Computed values

| Formula | Symmetry | Method | Depth of the other spin channel's band edge below the valence band maximum [eV] | Opposite-spin conduction band edge above the CBM [eV] |
|---|---|---|---|---|
| ytterbium manganese fluoride YbMnF7 | P2_1 | r²SCAN+U | 0.91 | 2.07 |
| strontium iron americium oxide Sr2FeAmO6 | Fm-3m | r²SCAN+U | 0.93 | 1.12 |
| chromium tin iridium oxide CrSnIrO6 | P4_2nm | r²SCAN+U | 0.03 | 2.37 |
| Na3AmF8 | I4/mmm | r²SCAN | 0.68 | 1.43 |
| URb2Br4Cl2 | C2/m | r²SCAN+U | 0.95 | 0.93 |
| CoFeP2O8 | P1 | r²SCAN+U | 0.01 | 0.16 |
| cobalt manganese oxide CoMn2O6 | C2/m | r²SCAN+U+rVV10 | 0.23 | 0.20 |
| Cu2Ti3WP6O24 | P1 | r²SCAN+U | 0.03 | 0.03 |